First-principles data

Compound, System, Functional, Remark, Binding energy Eb of the hafnium 4f7/2 level with respect to the vacuum level of the surface without adsorbates (calibrated to one measured line) [eV]
bare (-111) surface of monoclinic HfO2, "surface Hf atom (bonded to 6 O, and to N of the adsorbate; 1.3 Å below the adsorbate-free surface's top heavy atom; one of 2 alike) beside the adsorbed product of the step SiMe3(NMe2) → SiMe3* + NMe2*, adsorbed at an areal density of 0.76/nm²", r²SCAN ΔSCF on r²SCAN+rVV10 geometries, "its lab check passed, but had no case like this; its calibration, in a metal, may not carry over; the product may have lower forms; less sure for a transition metal in a compound", 21.48